DFT results

When triclinic VSn$_{2}$RbF$_{8}$ (P$\bar{1}$) is calculated with r²SCAN+U+rVV10, the mean Bader basin volume (Rb) is 25.6 Å³, the mean Bader basin volume (Sn) is 23.0 Å³, the mean Bader basin volume (V) is 7.8 Å³ and the mean Bader basin volume (F) is 14.4 Å³.
We ran r²SCAN+U on monoclinic Co$_{2}$O$_{7}$C$_{2}$ (C2) and found that its mean Bader basin volume (Co) is 9.9 Å³, its mean Bader basin volume (C) is 3.3 Å³ and its mean Bader basin volume (O) is 16.3 Å³.
When tetragonal NiMg$_{30}$SrO$_{32}$ (P4/mmm) is calculated with r²SCAN+U, the mean Bader basin volume (Sr) is 13.1 Å³, the mean Bader basin volume (Mg) is 4.5 Å³, the mean Bader basin volume (Ni) is 8.8 Å³ and the mean Bader basin volume (O) is 14.2 Å³.
When monoclinic PtPdBa$_{3}$ (C2/m) is calculated with r2SCAN, the mean Bader basin volume (Ba) is 37.1 Å³, the mean Bader basin volume (Pd) is 39.9 Å³ and the mean Bader basin volume (Pt) is 41.6 Å³.